Computed values

Q: What does ωB97M-V//ωB97X-D3(BJ) give for gaseous PtI2 (name: platinum diiodide)?
A: The change in the anion's energy on relaxing from the neutral's geometry is -0.15 eV.